gas-phase silylation TS for In(CH$_3$)$_3$ + SiHCl$_3$ → In(SiCl$_3$)(CH$_3$)$_2$ + CH$_4$, singlet reaction channel by ωB97X-D3(BJ) -> r_In–C (breaking bond) 2.37 Å, breaking-bond In-C MBO 0.57, r_H–Si (breaking bond) 1.81 Å, breaking-bond H-Si MBO 0.47, forming In–Si bond length 2.89 Å, In–Si Mayer bond order (forming bond) 0.28
gaseous InMe2F⁻, doublet, anion of: fluorodimethylindium by ωB97X-D3(BJ) -> In(center)–C(ligand) distance 2.219 Å, distance between In and F 2.068 Å, C-In-C bond angle 113 °, carbon–indium–fluorine angle 103 °
gaseous InMe2(StBu)⁺, doublet, cation of: (tert-butanethiolato)dimethylindium by ωB97X-D3(BJ) -> In(center)–C(ligand) distance 2.100 Å, distance between In and S 2.639 Å, C-In-C bond angle 155 °, carbon–indium–sulfur angle 102 °
gaseous In(vinyl)2, name: divinylindium by ωB97X-D3(BJ) -> In(center)–C(ligand) distance 2.166 Å, C-In-C bond angle 114 °
gaseous In(tBu)3 by PBE0-D3(BJ) -> R(In-C), central atom-ligand 2.217 Å, q$_{IAO}$ of the central In 0.81 e, net Bader charge on the In center 1.16 e
gaseous InMe2⁻, singlet, anion of: dimethylindium by ωB97X-D3(BJ) -> In(center)–C(ligand) distance 2.286 Å, C-In-C bond angle 92 °
gaseous InMe2(SMe), name: (methanethiolato)dimethylindium by ωB97X-D3(BJ) -> In(center)–C(ligand) distance 2.139 Å, distance between In and S 2.379 Å, C-In-C bond angle 131 °, minimum bond angle θ(C–In–S) 114 °, θ$_{max}$(C–In–S) 115 °
gaseous InMe(NMe2)⁻, singlet, anion of: (dimethylamido)(methyl)indium by ωB97X-D3(BJ) -> In(center)–C(ligand) distance 2.287 Å, distance between In and N 2.161 Å, carbon–indium–nitrogen angle 95 °
gaseous InEt3, name: triethylindium by ωB97X-D3(BJ) -> In(center)–C(ligand) distance 2.160 Å, C-In-C bond angle 120 °
transition state of the gas-phase ligand exchange In(CH3)3 + SiH3N(CH3)2 → In(N(CH3)2)(CH3)2 + SiH3CH3, singlet reaction channel by ωB97X-D3(BJ) -> r_In–C (breaking bond) 2.44 Å, breaking-bond In-C MBO 0.41, r_Si–N (breaking bond) 1.91 Å, breaking-bond Si-N MBO 0.69, forming In–N bond length 2.18 Å, In–N Mayer bond order (forming bond) 0.42
gaseous InMe(NH3)⁻, doublet, in loosely held pieces, anion of: ammine(methyl)indium by ωB97X-D3(BJ) (remark: the ion is at best metastable) -> distance between In and C 2.297 Å, distance between In and N 3.284 Å
gaseous InMe2(NHiPr) by PBE0-D3(BJ) -> R(In-C), central atom-ligand 2.151 Å, R(In-N), central atom-ligand 2.027 Å, q$_{IAO}$ of the central In 0.99 e, net Bader charge on the In center 1.33 e